[PET-OMat-S (machine-learned potential)] ordered Hg0.2Zn0.8Te (R3m), P = 1.5 GPa: volume = 29.9 Å³ per atom
[WC] wurtzite magnesium selenide (P63mc), (10-10)-plane biaxial strain: +1.2%: volume = 26.5 Å³ per atom
[GGA-PBEsol] Rb2Mg2AsBi (P4mm) (remark: doubtful): lowest optical phonon at the zone centre (negative if imaginary) = 59.26 cm⁻¹, mean electronic relative permittivity = 9.542, mean lattice thermal conductivity at 300 K = 1.897 W/(m K), lattice thermal conductivity across the c axis at 300 K = 2.480 W/(m K), lattice thermal conductivity along the c axis at 300 K = 0.732 W/(m K), mean lattice thermal conductivity at 300 K with a single isotope of each element = 1.919 W/(m K)
[GGA-PBEsol] TaRhPt (P63/mmc): elastic constant C33 = 497.5 GPa, elastic constant C44 = 42.60 GPa, Poisson's ratio (Hill average) = 0.381, longitudinal speed of sound in a polycrystal = 4.628 km/s, transverse speed of sound in a polycrystal = 2.028 km/s, elastic Debye temperature = 273.4 K
[GGA-PBEsol] Li6YLuAs4 (lithium yttrium lutetium arsenide) (C2/m), (100)-plane biaxial strain: +1% (remark: without LO-TO splitting): highest zone-center phonon = 457 cm⁻¹
[HSE06 hybrid DFT] CuIr3 (Cmmm), -2.4% uniaxial strain along [100]: computed band gap = 0.00 eV
[r2SCAN meta-GGA] ordered Mg0.2Zn0.8Se0.2Te0.8 (Imm2): hole mass (harmonic mean over directions) = 0.305 m_e
[r2SCAN meta-GGA] ordered Hg0.25Cd0.75Se0.25Te0.75 (P3m1): volume = 33.7 Å³ per atom